superlattice of alternating (110) layers of rock-salt MgO and BeO, layer thicknesses of 4 and 2 cation planes, no external stress, P21 phase, pseudocubic a ≤ b by PBEsol on r2SCAN+rVV10 geometries (remark: not checked against measurements) -> mean Born dynamical charge of magnesium in the a direction 1.98 e, mean Born charge of magnesium in the b direction 1.98 e, mean Born effective charge Z*cc of Mg 2.01 e, mean Born dynamical charge of beryllium in the a direction 1.63 e, mean Born charge of beryllium in the b direction 1.87 e, mean Born effective charge Z*cc of Be 1.78 e
Be-doped rock-salt MgO (1 Be replacing Mg in 16 formula units), film orientation (001), biaxial strain -1%, space group Cm (No. 8), pseudocubic frame with a ≤ b by PBEsol on r2SCAN+rVV10 geometries (remark: not checked against measurements) -> mean Born dynamical charge of magnesium in the a direction 1.95 e, mean Born charge of magnesium in the b direction 1.95 e, mean Born effective charge Z*cc of Mg 1.97 e, mean Born dynamical charge of beryllium in the a direction 2.08 e, mean Born charge of beryllium in the b direction 2.08 e, mean Born effective charge Z*cc of Be 2.03 e
rutile cell of 8 TiO₂ formula units with 1 Ti replaced with Mg and 1 O atom removed, (101) epilayer commensurately strained on SnO₂, most stable atomic arrangement identified, sp. gr. P1, crystallographic axes of ideal rutile by PBEsol on r2SCAN+rVV10 geometries (remark: not checked against measurements; for one orientation of the dopants) -> mean Born dynamical charge of magnesium in the a direction 2.34 e, mean Born charge of magnesium in the b direction 2.28 e, mean Born effective charge Z*cc of Mg 2.41 e, mean Born dynamical charge of titanium in the a direction 5.13 e, mean Born charge of titanium in the b direction 5.09 e, mean Born effective charge Z*cc of Ti 6.28 e
superlattice of alternating (111) layers of rock-salt MgO and BeO, 1 and 1 cation planes in turn, stress-free, space group R32, pseudocubic axes a ≤ b ≤ c by PBEsol on r2SCAN+rVV10 geometries (remark: not checked against measurements; the rock-salt cell is probably only metastable; the structure is a saddle, not a minimum) -> mean Born dynamical charge of magnesium in the a direction 1.99 e, mean Born charge of magnesium in the b direction 1.99 e, mean Born effective charge Z*cc of Mg 1.99 e, mean Born dynamical charge of beryllium in the a direction 2.09 e, mean Born charge of beryllium in the b direction 2.09 e, mean Born effective charge Z*cc of Be 2.09 e
a (001) superlattice of rock-salt MgO and BeO, 7 and 1 cation planes in turn, stress-free, space group P21, pseudocubic axes a ≤ b by PBEsol on r2SCAN+rVV10 geometries (remark: not checked against measurements; functionals give different space groups) -> mean Born dynamical charge of magnesium in the a direction 1.97 e, mean Born charge of magnesium in the b direction 1.97 e, mean Born effective charge Z*cc of Mg 1.96 e, mean Born dynamical charge of beryllium in the a direction 1.66 e, mean Born charge of beryllium in the b direction 1.89 e, mean Born effective charge Z*cc of Be 2.11 e
Be-doped rock-salt MgO (5 Be replacing Mg in 16 formula units), minimum-energy configuration among those sampled, fully optimized, P1 symmetry, a ≤ b ≤ c in pseudocubic notation by PBEsol on r2SCAN+rVV10 geometries (remark: not checked against measurements; the rock-salt cell is probably only metastable) -> mean Born dynamical charge of magnesium in the a direction 1.98 e, mean Born charge of magnesium in the b direction 1.99 e, mean Born effective charge Z*cc of Mg 1.99 e, mean Born dynamical charge of beryllium in the a direction 1.83 e, mean Born charge of beryllium in the b direction 1.83 e, mean Born effective charge Z*cc of Be 1.79 e
rock-salt MgO with 1 Be for Mg in 16 formula units, (111) film clamped to the lattice of NbN, space group Cm, pseudocubic axes a ≤ b ≤ c by PBEsol on r2SCAN+rVV10 geometries (remark: not checked against measurements) -> mean Born dynamical charge of magnesium in the a direction 2.00 e, mean Born charge of magnesium in the b direction 2.00 e, mean Born effective charge Z*cc of Mg 2.00 e, mean Born dynamical charge of beryllium in the a direction 1.85 e, mean Born charge of beryllium in the b direction 1.88 e, mean Born effective charge Z*cc of Be 1.88 e
a (110) superlattice of rock-salt MgO and BeO, 5 and 1 cation planes in turn, stress-free, space group Pm, pseudocubic axes a ≤ b by PBEsol on r2SCAN+rVV10 geometries (remark: not checked against measurements) -> mean Born dynamical charge of magnesium in the a direction 1.97 e, mean Born charge of magnesium in the b direction 1.97 e, mean Born effective charge Z*cc of Mg 1.98 e, mean Born dynamical charge of beryllium in the a direction 1.84 e, mean Born charge of beryllium in the b direction 1.84 e, mean Born effective charge Z*cc of Be 1.73 e